DFT results

Crystal, Symmetry, Case, Theory, Volume [Å³/atom]
AgBa2Cu3O4, C2/m, at 1.5 gigapascals, PET-OMat-S (machine-learned potential), 17.2
Co3Cu2La, P6/mmm, -, DFT (r2SCAN), 14.9
MoSe3, P21/c, -, HISS, 22.1
BiO4Y, P2/c, -, DFT-PBEsol, 13.0